crystal & case & theory & remark & Bader charge on Si at the site of attack [e] & Bader charge of the leaving nitrogen [e] & partial charge (Bader) on the molecule's Cl [e] & Bader charge q(H) of the transferred atom [e] \\
\hline
silicon-rich hydrogenated amorphous silicon nitride (SiN:H) with 13% H (modelled as Si52N56H16) & reaction Si-N + HCl → Si-Cl + H-N of one molecule with one Si-N bond, at one 1.76 Å bond picked for a low transition state, with the attacked Si bonded to 3 N and 1 Si, and the leaving N to 3 Si at angles of 106° and 117° to the bond, at the transition state & r²SCAN+rVV10 & the glass is a bond-switching model; the highest of 2 saddles; the attacked bond doesn't fully break & 2.33 & -2.18 & -0.55 & 0.42 \\